Simulation summary

When helium trapped by the nickel vacancy in nickel monoaluminide (NiAl) (Pm-3m, cubic) (He coordinated by 8 Al and 6 Ni) is calculated with DFT (r2SCAN) (remark: not checked against measurements), the interstitial He–vacancy binding energy without zero-point correction (positive = attractive) is 3.07 eV and the ZPE-corrected binding energy of interstitial helium to the vacancy (positive for attraction) is 3.07 eV. We ran PBEsol on rescaled r2SCAN geometries on helium trapped by the nitrogen vacancy in TiAlN2 (I41/amd, tetragonal) (He environment Ti_2Al_1N_3) (remark: not checked against measurements) and found that its interstitial He–vacancy binding energy without zero-point correction (positive = attractive) is 1.51 eV and its trapping energy of interstitial helium at the vacancy (positive if trapping is favourable, including r2SCAN zero-point energy) is 1.55 eV.